DFT results

According to DFT-HSE06, a Cr dopant on a Fe site in Fe2PtPdSi2 (P4mm) (substitution level 1/8) (remark: doubtful: the cell isn't fully relaxed) has a mean density of states in a window of roughly ±0.4 eV centred on E_F of 0.321 states/eV per atom, a near-E_F spin polarization of -17.62 %, a cell spin magnetic moment of 21.34 Bohr magnetons and a maximum atom-resolved spin moment of 3.181 Bohr magnetons.
According to DFT-PBEsol, an O dopant on a F site (site 1 of 2) in post-perovskite NaCoF3 (substitution level 1/18) (remark: doubtful: the moment doesn't fit the electron count, so bands are partly filled on this k-mesh) has a mean density of states in a window of roughly ±0.4 eV centred on E_F of 0.588 states/eV per atom, a near-E_F spin polarization of -84.67 %, a cell spin magnetic moment of 17.99 Bohr magnetons and a maximum atom-resolved spin moment of 2.642 Bohr magnetons.
At the r2SCAN+D3(BJ)-ATM level, a F dopant on an O site (site 1 of 11) in Magnéli phase Ti6O11 (substitution level 1/22) shows a mean density of states in a window of roughly ±0.4 eV centred on E_F of 0.417 states/eV per atom, a near-E_F spin polarization of 63.88 %, a cell spin magnetic moment of 5 Bohr magnetons and a maximum atom-resolved spin moment of 0.484 Bohr magnetons.
According to MVS, a neutral Pt vacancy in HfPtTe4 (P-3m1) (24-atom cell) has a mean density of states in a window of roughly ±0.4 eV centred on E_F of 0.240 states/eV per atom.
At the DFT-HSE06 level, Ni substituting for Ir in IrAg2CuAl4 (P3m1) (1 in 4) shows a mean density of states in a window of roughly ±0.4 eV centred on E_F of 0.196 states/eV per atom.
At the DFT (LDA) level, Pt substituting for Ti in B2 TiCo (Pm-3m) (1 in 16) shows a mean density of states in a window of roughly ±0.4 eV centred on E_F of 1.194 states/eV per atom, a near-E_F spin polarization of 3.77 %, a cell spin magnetic moment of 3.15 Bohr magnetons and a maximum atom-resolved spin moment of 0.351 Bohr magnetons.
At the DFT-PBEsol level, the neutral C interstitial in Mg3AgCu2 (P4/mmm) (supercell of 24 atoms) shows a mean density of states in a window of roughly ±0.4 eV centred on E_F of 0.294 states/eV per atom.
At the DFT-r2SCAN level, a neutral Mn-on-Al antisite (next to 8 Cu and 4 Zn) in MnCu4ZnAl2 (P4/mmm) (supercell of 32 atoms) shows a mean density of states in a window of roughly ±0.4 eV centred on E_F of 0.365 states/eV per atom, a near-E_F spin polarization of -26.10 %, a cell spin magnetic moment of 18.44 Bohr magnetons and a maximum atom-resolved spin moment of 3.888 Bohr magnetons.
According to r2SCAN+rVV10, an Ir dopant on a Pt site in PtTe (R-3m) (substitution level 1/14) has a mean density of states in a window of roughly ±0.4 eV centred on E_F of 0.447 states/eV per atom.
At the r2SCAN+SOC level, a neutral Ta-on-Mo antisite (site 2 of 5) in TaWMo14 (P4/mmm) (32-atom cell) shows a mean density of states in a window of roughly ±0.4 eV centred on E_F of 0.503 states/eV per atom.
According to DFT-HSE06, an Au dopant on a Pd site (site 1 of 4) in LaHf2Pd9 (P4/mmm) (substitution level 1/18) has a mean density of states in a window of roughly ±0.4 eV centred on E_F of 0.081 states/eV per atom.
At the DFT-PBEsol level, a Sn dopant on a Ga site in Ta2GaC MAX phase (substitution level 1/8) shows a mean density of states in a window of roughly ±0.4 eV centred on E_F of 0.366 states/eV per atom.
At the SG4 level, a neutral In vacancy (next to 12 Rh) in Rh7In3 (P-1) (supercell of 30 atoms) shows a mean density of states in a window of roughly ±0.4 eV centred on E_F of 1.218 states/eV per atom.
According to DFT-PBEsol, Ga substituting for In (site 2 of 3) in Cu4In3Sn (Pmm2) (1 in 12) has a mean density of states in a window of roughly ±0.4 eV centred on E_F of 0.300 states/eV per atom.
At the SCAN+rVV10 level, PdPt6 (C2/m) shows a mean density of states in a window of roughly ±0.4 eV centred on E_F of 1.427 states/eV per atom.
According to DFT-r2SCAN, a Cu dopant on a Mn site in Ta2MnFe (P4/mmm) (substitution level 1/8) has a mean density of states in a window of roughly ±0.4 eV centred on E_F of 0.566 states/eV per atom, a near-E_F spin polarization of 45.01 %, a cell spin magnetic moment of 7.551 Bohr magnetons and a maximum atom-resolved spin moment of 1.571 Bohr magnetons.
At the DFT-PBEsol level, N substituting for B in YRh3B2 (P6/mmm) (1 in 12) shows a mean density of states in a window of roughly ±0.4 eV centred on E_F of 0.378 states/eV per atom.
According to rVV10, a S dopant on a Te site (site 3 of 3) in HfPt2Se3Te3 (Cm) (substitution level 1/12) (remark: doubtful: it relaxed to a cell whose proportions differ from the given one's by over 8%) has a mean density of states in a window of roughly ±0.4 eV centred on E_F of 0.311 states/eV per atom.
At the DFT-r2SCAN level, a neutral H interstitial in K2NbCl6 (P-3m1) (27-atom cell) shows a mean density of states in a window of roughly ±0.4 eV centred on E_F of 0.650 states/eV per atom.
At the DFT-r2SCAN level, a Sb dopant on an As site in ordered AlP0.5As0.5 (R-3m) (25% Sb-doped) shows a mean density of states in a window of roughly ±0.4 eV centred on E_F of 0.247 states/eV per atom.
According to DFT-HSE06, a Se dopant on a P site in CaNi4AsP2 (P4/mmm) (substitution level 1/8) has a mean density of states in a window of roughly ±0.4 eV centred on E_F of 0.331 states/eV per atom.
According to HISS, MnRuFeAl (R3m) has a mean density of states in a window of roughly ±0.4 eV centred on E_F of 0.269 states/eV per atom, a near-E_F spin polarization of -10.95 % and a maximum atom-resolved spin moment of 3.983 Bohr magnetons.
According to DFT-HSE06, a Ni dopant on a Co site in MgZrIrCo (F-43m) (substitution level 1/8) has a mean density of states in a window of roughly ±0.4 eV centred on E_F of 0.350 states/eV per atom, a near-E_F spin polarization of -2.95 % and a maximum atom-resolved spin moment of 1.572 Bohr magnetons.
According to WC, Nb11CuO12 (I4/mmm) has a mean density of states in a window of roughly ±0.4 eV centred on E_F of 0.426 states/eV per atom.